{"formula": "orthorhombic W-Co-Ni compound WCoNi2", "sg": "Pmmn, orthorhombic", "xc": "r²SCAN", "volume [Å³/atom]": 11.6}
{"formula": "orthorhombic CuSiO", "sg": "P2221, orthorhombic", "xc": "r²SCAN", "energy of formation [eV/atom]": -0.98}